Simulation summary

Mg5ZnGa4 (P4/mmm), (110) surface, 4.7 Å film | r²SCAN+SOC | density of states within about 0.2 eV of the Fermi level 0.327 states/eV per atom
NbTi₂C₃ (P3̄m1, trigonal), (101̄0) surface plane, 13.3 Å thin film | DFT-LDA | density of states within about 0.2 eV of the Fermi level 0.263 states/eV per atom
SrMg₂InSn (I4mm, tetragonal) | DFT (PBEsol) | density of states within about 0.2 eV of the Fermi level 0.258 states/eV per atom | shear modulus (Hill average) 27.78 GPa | Young's modulus (Hill average) 67.92 GPa | elastic constant C11 70.58 GPa | elastic constant C12 23.94 GPa | elastic constant C13 22.90 GPa
NbAuAl (P6̄m2, hexagonal), (112̄0) surface plane, 13.1 Å thin film | r²SCAN+D3(BJ)+SOC | density of states within about 0.2 eV of the Fermi level 0.560 states/eV per atom
La₃IrPt (C2/m, monoclinic), (100) surface plane, 14.2 Å thin film | r²SCAN+SOC | density of states within about 0.2 eV of the Fermi level 0.737 states/eV per atom
TaPd (P4/nmm, tetragonal), (110) surface plane, 11.6 Å thin film | DFT (PBEsol) | density of states within about 0.2 eV of the Fermi level 0.746 states/eV per atom
Cu₂I₃ (Cc, monoclinic), (010) surface plane, 12.3 Å thin film | HSE06 hybrid DFT | density of states within about 0.2 eV of the Fermi level 0.693 states/eV per atom
BiGaSnTe (R3m, rhombohedral) | r²SCAN+D3(BJ) | density of states within about 0.2 eV of the Fermi level 0.056 states/eV per atom